Computed values

Q: What does HSE06 on r2SCAN geometries give for slip by 1/6[11-2] on (111) in GaAs in F-43m (in the glide set, under 2% tensile biaxial strain in the plane) (remark: not checked against measurements)?
A: The unstable stacking energy, atoms relaxed only perpendicular to the fault plane is 1237 mJ/m² and the generalised stacking fault energy at complete slip, with relaxation restricted to the normal direction is 51.5 mJ/m².

Task: estimate the HSE06 on r2SCAN geometries result for slip by 1/2[1-10] on (111) in CdTe in F-43m (in the shuffle set, under 3% tensile strain along the plane's normal, counting the work against that constant stress) (remark: not checked against measurements).
Answer: unstable stacking energy, atoms relaxed only perpendicular to the fault plane 521 mJ/m²

Q: What does LDA on r2SCAN geometries give for shear displacement of 1/3[-12-10] across the (10-10) slip plane in hexagonal Ru in P63/mmc, no. 194 (under 2% compressive biaxial strain in the plane) (remark: not checked against measurements)?
A: The unstable stacking energy, atoms relaxed only perpendicular to the fault plane is 1131 mJ/m².

Q: What does PBEsol on r2SCAN geometries give for shear displacement of 1/2[1-10] across the (111) slip plane in cubic GaP in F-43m, no. 216 (in the shuffle set, under 3% tensile strain along the plane's normal, counting the work against that constant stress) (remark: not checked against measurements)?
A: The unstable stacking energy, atoms relaxed only perpendicular to the fault plane is 1361 mJ/m².